amorphous InGaZnO4, Zn atom (bonded to 4 O; 3.58 Å from the defect) at an O vacancy holding two H (charge +2; as one H on metal and a hydroxyl; the missing O was bonded to 2 Ga and 1 Zn; nearest metals Ga at 1.8 Å, Ga at 1.9 Å, Zn at 2.5 Å, Zn at 3.9 Å and Ga at 3.9 Å) | r2SCAN meta-GGA (remark: such values missed their lab check; a learned potential made the glass) | C_Q (e²qQ/h) of ⁶⁷Zn -27.0 MHz | electric field gradient asymmetry parameter 0.74